Calculated properties

1. pristine Si(100) in the p(2×2) asymmetric-dimer structure, one impact of a neutral 5 eV Cl atom, incident along the normal, aimed at a point 0.1 Å from the highest Si atom, on a line that passes 0.10 Å from Si at the top and 1.82 Å from Si 1.4 Å below the top, slab at 0 K: r2SCAN molecular dynamics (remark: one trajectory, not a mean) kinetic energy of the retained atoms at the end of the 339 fs run 3.09 eV, change in potential energy ΔU at the end of the trajectory, t = 339 fs 0.49 eV, E_diss (damping into the surrounding solid, end of the 339 fs run) 1.45 eV
2. graphite cut parallel to the (0001) plane, one impact of a neutral 42 eV Ar atom, incident along the normal, aimed at a point 0.1 Å from the middle of the widest gap between the top atoms, on a line that passes 1.32 Å from C at the top and 1.36 Å from C at the top, slab at 0 K: r2SCAN molecular dynamics (remark: the total energy wasn't well conserved; the whole top sheet rose, which only so small a cell allows; one trajectory, not a mean) kinetic energy of the retained atoms at the end of the 380 fs run 10.06 eV, change in potential energy ΔU at the end of the trajectory, t = 380 fs 13.66 eV, E_diss (damping into the surrounding solid, end of the 380 fs run) 15.16 eV
3. clean W(100), one impact of a neutral 15 eV He atom, incident along the normal, on a line that passes 1.29 Å from W at the top and 1.64 Å from W at the top, slab at 0 K: r2SCAN molecular dynamics (remark: one trajectory, not a mean) kinetic energy of the retained atoms at the end of the 125 fs run 1.17 eV, change in potential energy ΔU at the end of the trajectory, t = 125 fs 1.93 eV, E_diss (damping into the surrounding solid, end of the 125 fs run) 0.44 eV
4. pristine monoclinic HfO2(-111), one impact of a neutral 35 eV Ar atom, incident along the normal, on a line that passes 0.80 Å from O 1.2 Å below the top and 1.59 Å from Hf 1.2 Å below the top, slab at 0 K: r2SCAN molecular dynamics (remark: one trajectory, not a mean) kinetic energy of the retained atoms at the end of the 371 fs run 9.95 eV, change in potential energy ΔU at the end of the trajectory, t = 371 fs 12.34 eV, E_diss (damping into the surrounding solid, end of the 371 fs run) 10.74 eV
5. bare Cu(111), one impact of a neutral 25 eV F atom, incident along the normal, aimed at a point 0.1 Å from the highest Cu atom, on a line that passes 0.10 Å from Cu at the top and 1.36 Å from Cu 2.1 Å below the top, slab at 0 K: r2SCAN molecular dynamics (remark: the pseudopotentials make the closest collision's repulsion too low; one trajectory, not a mean) kinetic energy of the retained atoms at the end of the 173 fs run 4.52 eV, change in potential energy ΔU at the end of the trajectory, t = 173 fs 9.23 eV, E_diss (damping into the surrounding solid, end of the 173 fs run) 4.76 eV
6. clean Pt(111), one impact of a neutral 6.8 eV Xe atom, incident at 45° from the normal, on a line that passes 1.08 Å from Pt at the top and 1.87 Å from Pt at the top, slab at 0 K: r2SCAN molecular dynamics (remark: one trajectory, not a mean) kinetic energy of the retained atoms at the end of the 393 fs run 1.36 eV, change in potential energy ΔU at the end of the trajectory, t = 393 fs 0.91 eV, E_diss (damping into the surrounding solid, end of the 393 fs run) 0.67 eV
7. clean Mo(110), one impact of a neutral 25 eV Ar atom, incident along the normal, on a line that passes 0.87 Å from Mo at the top and 0.84 Å from Mo 2.1 Å below the top, slab at 0 K: r2SCAN molecular dynamics (remark: one trajectory, not a mean) kinetic energy of the retained atoms at the end of the 349 fs run 3.26 eV, change in potential energy ΔU at the end of the trajectory, t = 349 fs 5.67 eV, E_diss (damping into the surrounding solid, end of the 349 fs run) 6.88 eV
8. rearranged form of amorphous SiO2 with F, one impact of a neutral 25 eV Ar atom, incident along the normal, on a line that passes 0.56 Å from F 1.4 Å below the top and 0.92 Å from Si 2.3 Å below the top, slab at 0 K: r2SCAN molecular dynamics (remark: the total energy wasn't well conserved; one trajectory, not a mean; a learned potential made the glass) kinetic energy of the retained atoms at the end of the 569 fs run 3.28 eV, change in potential energy ΔU at the end of the trajectory, t = 569 fs 6.81 eV, E_diss (damping into the surrounding solid, end of the 569 fs run) 15.28 eV